First-principles data

| Crystal | Space group | System | Functional | Result |
|---|---|---|---|---|
| tetragonal Pd2 Pu1 Si2(103) | I4/mmm, No. 139 | top layer Pd, then Si | DFT-r2SCAN | moment within spheres of topmost atoms (Pu) 5.04 μB |
| tetragonal Ga1 Mn1 Sn1(110) | I4/mmm, No. 139 | top layer half a plane of Mn, then GaSn | DFT-r2SCAN | moment within spheres of topmost atoms (Mn) 3.92 μB |
| orthorhombic K1 Se6 U2(013) | Immm, No. 71 | top layer Se, then Se and Se | r²SCAN+rVV10 | moment within spheres of topmost atoms (U) 1.86 μB |
| Fe(SeO3)F | P21/c | (001) surface, ending in O over Se | r²SCAN+U | moment within spheres of topmost atoms (Fe) 3.96 μB |
| CaFeO3 | P21/c | (010) surface, ending in 2 O over Ca | DFT-r2SCAN | moment within spheres of topmost atoms (Fe) 2.79 μB |
| V8O15 | P-1 | (011) surface, ending in O over O, O, 2 O and V | DFT-r2SCAN | moment within spheres of topmost atoms (V) 0.75 μB |
| NaCl-type MnTe(100) | - | top layer MnTe, then MnTe | r²SCAN+rVV10 | moment within spheres of topmost atoms (Mn) 4.36 μB |
| triclinic As2 Cs4 Mn1 S8(-111) | P-1, No. 2 | top layer S, then 2 Cs | r²SCAN+rVV10 | moment within spheres of topmost atoms (Mn) 4.19 μB |
| hexagonal Nb4 Ni1 S8(10-10) | P63/mmc, No. 194 | top layer 2 Nb, then 4 S | DFT-r2SCAN | moment within spheres of topmost atoms (Ni) 1.18 μB |
| trigonal Co3 Fe1 Ga2(10-11) | P-3m1, No. 164 | top layer 0.5 Co (out of 3 Co), then half a plane of Ga, 2.5 Co (out of 3 Co) and Fe2Ga | DFT-r2SCAN | moment within spheres of topmost atoms (Co) 1.90 μB; moment within spheres of topmost atoms (Fe) 3.01 μB |
| orthorhombic Ni1 O4 S1(110) | Cmcm, No. 63 | top layer O, then S and 2 O | r²SCAN+U | moment within spheres of topmost atoms (Ni) 1.68 μB |
| monoclinic Cr1 Cu1 P2 S6(001) | P21/c, No. 14 | top layer 6 S, then Cu | r²SCAN+rVV10 | moment within spheres of topmost atoms (Cr) 2.77 μB |
| orthorhombic I3 Np1(010) | Cmcm, No. 63 | top layer I, then 2 I | r²SCAN+rVV10 | moment within spheres of topmost atoms (Np) 3.86 μB |
| cubic Al20 Ce1 Cr2(110) | Fd-3m, No. 227 | top layer half a plane of CrAl, then 2 Al | DFT-r2SCAN | moment within spheres of topmost atoms (Cr) 3.39 μB |
| EuUI6 | C2/c | (110) surface, ending in I over Eu | r²SCAN+rVV10 | moment within spheres of topmost atoms (Eu) 6.79 μB; moment within spheres of topmost atoms (U) 2.37 μB |
| Eckstrom–Adcock carbide (Fe7C3) | P63mc, No. 186 | (10-10) surface, top layer Fe, then 2 Fe | DFT-r2SCAN | moment within spheres of topmost atoms (Fe) 2.59 μB |